DFT results

La-for-Hf substitution at the (100)-plane 180° ferroelectric domain wall in o-phase (Pca2_1) HfO2, tetragonal order parameter of equal sign on both sides, polar layers in registry, charge q = -1, defect at (0.5, 0, 0.5) referred to the nonpolar parent cell, 51 Å² of wall per defect / r2SCAN on r2SCAN+rVV10 geometries (remark: not checked against measurements; uncorrected for its images' field, which can attract the wall) / absolute domain-to-domain energy difference of the defect 0.003 eV
Y-for-Hf substitution at the (010)-plane 180° ferroelectric domain wall in o-phase (Pca2_1) Hf0.5Zr0.5O2, with the tetragonal pattern kept and the polar layers in register, cations ordered in planes that alternate along c, at -2% biaxial strain across the polar axis, charge -1, defect at (0, 0, 0) of the non-polar parent's cell, one defect per 53 Å² of wall / r2SCAN on r2SCAN+rVV10 geometries (remark: not checked against measurements; the periodic cell distorts the wall's potential step; uncorrected for its images' field, which can attract the wall) / absolute domain-to-domain energy difference of the defect 0.014 eV